DFT results

LaAg3F6 (P21/c)
functional: DFT-r2SCAN
hole mass (at 3° from c): 3.4 m_e
hole mass (along b): 5.0 m_e
hole mass (at 3° from the normal to the bc plane): 22 m_e

MgSn3Br8 (C222)
functional: r2SCAN+rVV10
hole mass (along c): 0.14 m_e
hole mass (along a): 0.15 m_e
hole mass (along b): 7.2 m_e

KAgPuSe3 (Cmcm)
functional: r2SCAN+rVV10
hole mass (along c): 0.71 m_e
hole mass (along a): 4.0 m_e

Li3Tl(NO3)4 (R32)
functional: DFT-r2SCAN
hole mass (in the ab plane): 5.5 m_e
hole mass (along c): 25 m_e

Na3Mn3GeO8 (C2/m)
functional: r2SCAN+U
hole mass (at 5° from a): 1.9 m_e
hole mass (along b): 4.4 m_e
hole mass (at 5° from the normal to the ab plane): 32 m_e

Mn3O5(OH) (Cm)
functional: r2SCAN+U
hole mass (at 25° from [10−1]): 1.0 m_e
hole mass (along b): 5.6 m_e
hole mass (at 30° from [101]): 5.8 m_e

LiNiIrO4 (Imma)
functional: r2SCAN+U
hole mass (along b): 0.94 m_e
hole mass (along c): 2.1 m_e
hole mass (along a): 2.6 m_e

BaGaB4O8(OH)·H2O (P-1)
functional: DFT-r2SCAN
hole mass (at 16° from the normal to the ac plane): 5.1 m_e
hole mass (at 3° from c): 8.4 m_e
hole mass (at 16° from a): 23 m_e

Pr2TiO5 (Pnma)
functional: DFT-r2SCAN
hole mass (along b): 1.9 m_e
hole mass (along c): 2.0 m_e

Na6Mn2V4O15 (P2/c)
functional: r2SCAN+U
hole mass (along b): 2.0 m_e
hole mass (along c): 43 m_e

LiSrCuO2 (P2/c)
functional: DFT-r2SCAN
hole mass (along c): 0.64 m_e
hole mass (along b): 0.96 m_e
hole mass (normal to the bc plane): 2.6 m_e

InAl4S7 (Pmn21)
functional: DFT-r2SCAN
hole mass (along a): 7.6 m_e
hole mass (along c): 9.9 m_e